{"compound": "wurtzite aluminium nitride", "space_group": "P6_3mc", "system": "complex formed by substitutional Ga on the Al site and substitutional C on the N site (Ga_Al–C_N), charge 0, spin 1/2, about C1 symmetry, nucleus: Al with 3 N at 1.87 to 1.89 Å and 1 C at 2.04 Å, 2.04 Å from the atom with the most spin", "method": "hybrid DFT (HSE06)", "²⁷Al nuclear quadrupole coupling constant (NQCC) [MHz]": 10.5, "η": 0.21, "net unpaired spin inside the atomic Voronoi polyhedron [electrons]": 0.088, "integrated s spin density inside the atomic PAW sphere [electrons]": 0.007, "p-orbital spin population in the atom's PAW sphere [electrons]": 0.041, "d-orbital spin population in the atom's PAW sphere [electrons]": 0.016}
{"compound": "α-aluminium oxide", "space_group": "R-3c", "system": "complex formed by substitutional Ca on the Al site and substitutional C on the Al site (Ca_Al–C_Al), charge -3, spin 1/2, about C1 symmetry, nucleus: Al with 3 O at 1.77 to 1.86 Å and 1 C at 2.04 Å, 2.04 Å from the atom with the most spin", "method": "DD-PBE0 on HSE06 geometries", "remark": "the sign means little, as η is near 1", "²⁷Al nuclear quadrupole coupling constant (NQCC) [MHz]": 6.27}